Computed values

Calculations on Hf on Y's site next to Si on Y's site in cubic Y2O3 (Ia-3) (charge 0, on the Y site with 6 O at 2.25 to 2.33 Å) with r²SCAN (remark: such values missed their lab check) yield an initial-state O 1s binding-energy shift from the perfect crystal (one atom 3.4 Å from the defect's centre) of 0.24 eV, an initial-state O 1s binding-energy shift from the perfect crystal (one atom 3.8 Å from the defect's centre) of 0.23 eV, an initial-state O 1s binding-energy shift from the perfect crystal (one atom 4.4 Å from the defect's centre) of -0.04 eV, an initial-state O 1s binding-energy shift from the perfect crystal (one atom 4.7 Å from the defect's centre) of -0.03 eV and an initial-state O 1s binding-energy shift from the perfect crystal (one atom 4.9 Å from the defect's centre) of 0.16 eV.
Calculations on H loss from CH3OH* to give CH3O* and H* on the Si-terminated (210) facet of HfSi (axis convention b < c < a) with rev-vdW-DF2 yield a O-H distance in the transition state (breaking bond) of 1.35 Å, a magnitude of the transition state's imaginary frequency (rigid slab) of 1127 cm-1, a net Bader charge on the adsorbate in the transition state of -0.51 e and a zero-point correction to the forward barrier of -0.19 eV.
With transition-state theory on RPBE//r2SCAN+rVV10, we obtain for the etch step (*O)2SiF(OH) + HF(g) + NH3(g) → (*O)SiF2(OH) + *OH + NH3(g) (HF breaking the Si-O back bond, with NH3 as the proton's relay) on α-quartz SiO2(0001) with 9.7 geminal silanols per nm² (1.44 nm² cell) (remark: r2SCAN+rVV10 missed its lab check on barriers; this method's largest rise lies between other states) a log10 of the rate constant of crossing the barrier in s⁻¹ (from the adsorbed state, 25 °C) of -13.2, a log10 of the rate constant of crossing the barrier in s⁻¹ (from the adsorbed state, 250 °C) of -2.1 and a log10 of the rate constant of crossing the barrier in s⁻¹ (from the adsorbed state, 600 °C) of 3.8.
With r2SCAN+rVV10//rev-vdW-DF2, we obtain for CH3NC(CH3)NCH2(a) → CH3NC(CH3)NCH(a) + H(a) on the Al-terminated (100) face of NiAl (remark: not checked against measurements) a reaction energy (each species adsorbed separately) of 0.55 eV.
With r2SCAN ΔSCF on r2SCAN+rVV10 geometries, we obtain for an F atom (bonded to 2 Hf of the surface) of reacted hexafluorobutadiene (split into C4F5 (on O) and F (on Hf)) on aminated monoclinic HfO2(001), with 3.8 bridging NH2 and 3.8 bridging OH per nm² (coverage 0.95 per nm²) (remark: its lab check passed, but had no case like this; the surface is metastable, as it has a lower form; other products may be lower) a core-level F 1s binding energy (from the vacuum level of the adsorbate-free surface, calibrated to one measured line) of 689.48 eV.
With binary-encounter-Bethe (BEB) theory on G0W0 levels//ωB97X-D3(BJ), we obtain for gaseous Si(GeH3)(NMe2)3 (name: tris(dimethylamino)(germyl)silane) (remark: not checked against measurements) an electron energy at the peak of the ionization cross section of 70 eV.
With HSE06 on r2SCAN geometries, we obtain for an O atom (bonded to 1 In, 1 Ga and 1 Zn at 1.84 to 2.10 Å) in amorphous In-Ga-Zn oxide (In:Ga:Zn = 1:2:1) (defect-free, quenched sample 8) (remark: such values missed their lab check; a learned potential made the glass) a quadrupole coupling C_Q of ¹⁷O of 4.91 MHz.
With r2SCAN with HSE06 band edges, we obtain for Mn at an interstitial site in Al7BN8 (Cm) (an ordered alloy) (remark: a lower state may be missing; less sure for a partly filled d or f shell; an unsure finite-size correction; the host's gap may be too narrow) a transition level above valence band (+4/+3) of 0.37 eV, a transition level below conduction band (+4/+3) of 4.71 eV, a transition level above valence band (+3/+2) of 1.04 eV and a transition level below conduction band (+3/+2) of 4.04 eV.
Calculations on Pd in place of one Ru atom 3.0 Å below the Ru(10-10) surface with BEEF-vdW on rescaled rev-vdW-DF2 geometries (remark: the same calculation in rev-vdW-DF2 missed its lab check on pure metals) yield a substitution energy (Pd taken from solid Pd, Ru returned to solid Ru) of 0.67 eV and a segregation energy (from the like site 4.6 Å deep, negative if this site is favored) of 0.15 eV.
Calculations on cyclo[C(CH2CH3)(SiCl2)CHCHCHCH]_ads → cyclo[C(CH2CH3)(SiCl)CHCHCHCH]_ads + Cl_ads at the Co/Si-terminated CoSi2(110) surface with harmonic transition-state theory on optB88-vdW//rev-vdW-DF2 (remark: the same calculation in rev-vdW-DF2 missed its lab check on barriers) yield a log10 of the forward rate constant in s⁻¹ (200 °C) of 12.2, a log10 of the forward rate constant in s⁻¹ (300 °C) of 12.3, a log10 of the forward rate constant in s⁻¹ (400 °C) of 12.4 and a log10 of the backward rate constant in s⁻¹ (300 °C, per site at unit coverages) of 10.0.
Calculations on the gas-phase ion-pair formation e⁻ + Hf(allyl)(NMe2)3 → Hf(NMe2)3⁺ + allyl⁻ + e⁻ with r2SCAN-D4//ωB97X-D3(BJ) (remark: not checked against measurements) yield a thermochemical threshold energy at 0 K of 7.66 eV.
Calculations on an O vacancy near the interface of HfO2/SiO2 on Si0.75Ge0.25(001) strained to Si (2.5 Å into the amorphous SiO2 from interface 1, the upper (001) face of Si0.75Ge0.25 against SiO2, at a site bonded to 2 Si) with r²SCAN (remark: one site in one model; the same calculation in HSE06 missed its lab check) yield an effective correlation energy U (charge +1) of -2.01 eV.
With HSE06 on r2SCAN geometries, we obtain for an O atom (bonded to 1 Ga and 2 Zn; 3.00 Å from the defect) at interstitial H (charge -1; as a hydroxyl; nearest metals Ga at 2.5 Å, Zn at 2.5 Å, Zn at 2.5 Å, Ga at 3.0 Å and Ga at 3.0 Å) in a-Ga-Zn-O (cation ratio Ga:Zn = 2:1) (remark: such values missed their lab check; a learned potential made the glass; metals trap two of the electrons; includes a lasting rearrangement of the glass) a quadrupole coupling C_Q of ¹⁷O of -4.50 MHz.
With r²SCAN, we obtain for In on Ru's site in amorphous Ru70Ta30 (mean over sites) (remark: not checked against measurements; a learned potential made the glass; only 2 sites gave a value; sites were chosen for an easy hop of the host's atom) a binding energy to a neighbouring Ru vacancy (positive if they attract) of 0.67 eV and a barrier to hop into a neighbouring Ru vacancy of 0.19 eV.
Calculations on a Ga atom (bonded to 4 O; 3.50 Å from the defect) at an O vacancy holding two H (charge +2; as one H on metal and a hydroxyl; the missing O was bonded to 2 In and 2 Ga; nearest metals Ga at 1.9 Å, In at 2.2 Å, In at 2.3 Å, Ga at 3.3 Å and Ga at 3.5 Å) in a-In-Ga-O (cation ratio In:Ga = 2:1) with r²SCAN (remark: not checked against measurements; a learned potential made the glass; without the cell's charged background, about 0.2 eV higher per unit of positive charge; with the core hole its sign may differ) yield an initial-state Ga 1s binding-energy shift (relative to its element's mean in the defect-free film) of 0.22 eV and an initial-state Ga 1s binding-energy shift (relative to the same atom without the defect) of 0.12 eV.
Calculations on GaP (F-43m) with Be on 1.56% of the Ga sites (3.9×10²⁰ cm⁻³) (periodic array of neutral dopants, at the undoped r2SCAN lattice, no spin-orbit coupling) with TASK on r2SCAN geometries (remark: not checked against measurements) yield an energy of the conduction valley at L relative to the band edge (undoped host) of 0.232 eV, a change on doping in the energy of the conduction valley at L relative to the band edge of -0.002 eV, an energy of the conduction valley at Γ relative to the band edge (undoped host) of 0.797 eV and a change on doping in the energy of the conduction valley at Γ relative to the band edge of -0.008 eV.
With LC-ωPBE-D3(BJ)/SMD//B3LYP-D4, we obtain for aqueous Si–Si hydrolysis of the silicon model cluster Si(OH)3–SiF3 (3 further explicit waters, in pure water, associative path) (remark: this method missed its lab check) a Gibbs energy of the product complex relative to the separated reactants (25 °C) of -96.3 kJ/mol.
Calculations on the reaction Sn-O + HCl → Sn-Cl + H-O of one molecule with one Sn-O bond in non-crystalline SnO2 (at one 1.92 Å bond picked for a low transition state, with the attacked Sn bonded to 6 O, and the leaving O to 2 Sn at an angle of 140° to the bond) with r2SCAN on r2SCAN+rVV10 geometries (remark: the same calculation in r2SCAN+rVV10 missed its lab check on reaction energies; a learned potential made the glass; other bonds change too; the search is unsure in glasses with a metal; the molecule falls apart with no barrier; the attacked bond doesn't fully break) yield a reaction energy (from the free gas and the empty glass, negative if favourable) of 0.07 eV.
With rev-vdW-DF2//r2SCAN+rVV10, we obtain for the reaction Cl(g) → Cl(surface) on Cl-covered Ir(100) at a coverage of 10.2 Cl atoms/nm², starting from the clean surface (1.18 nm² cell) (remark: r2SCAN+rVV10 missed its lab check) a mean reaction energy (from zero up to this coverage) of -3.11 eV.
Calculations on the reaction SbH3(g) → SbH2* + H* (dissociative adsorption; SbH2 goes to the Ge atom and H to the Sn atom) at neighbouring atoms of two dimers in one row (bare Ge and bare Sn) on clean Ge(001) 2×1 (2.56 nm² cell) with rev-vdW-DF2//r2SCAN+rVV10 (remark: r2SCAN+rVV10 missed its lab check on barriers; a barrierless path may exist) yield an activation barrier (from the adsorbed state) of 0.45 eV, a transition-state energy (relative to the separated reactants) of -0.16 eV and a reverse barrier of 0.85 eV.
With RPBE, we obtain for a near-interface Al-O bond in amorphous Al2O3 on 1L MoS2 (2.1 Å into the amorphous Al2O3 from interface 1, total charge 0, reaction: among the atoms of Al-O + HF, a step that breaks Al-O, Al-O, Al-O and O-H and forms Al-O, Al-O and O-H) (remark: one path at one site in one model; may include a change elsewhere in the stack; not checked against measurements) an energy of the initial state relative to the neutral site alone and HF in the gas of 0.77 eV and an energy of the final state relative to the neutral site alone and HF in the gas of 0.46 eV.
Calculations on the Si–vacancy pair (v_C–Si_C) in cubic diamond (carbon) (charge 0, spin 1, about D3d symmetry, nucleus: Si with 6 C at 1.98 to 1.99 Å, part of the defect, 1.98 Å from the atom with the most spin) with HSE06 (remark: the isotropic part lacks core polarization) yield a principal ²⁹Si hyperfine value (smallest in size) of 91.6 MHz, a principal ²⁹Si hyperfine value (middle in size) of 96.6 MHz and a principal ²⁹Si hyperfine value (largest in size) of 96.6 MHz.
With CCSD(T)//ωB97X-D3(BJ), we obtain for the gas-phase dissociation MnCp(NH2) → Mn(NH2) + Cp (remark: not checked against measurements; a ground state's spin is unsure) a bond dissociation energy at 0 K of 3.53 eV.
Calculations on the short-circuited W(110)/Pca2_1-HfO2(001)/W(110) heterostructure (8 cation planes thick, bcc W strained to fit the film, abrupt single-domain model, polarization counted from cubic fluorite, with 1/2 O added for each outermost cation at its top interface) with RPBE on r2SCAN+rVV10 geometries (remark: not checked against measurements) yield a difference between the polarities in the two interfaces' mean electron barrier (polarized up minus down) of -0.17 eV and an energy difference between the polarities (polarized up minus down) of 0.03 J/m².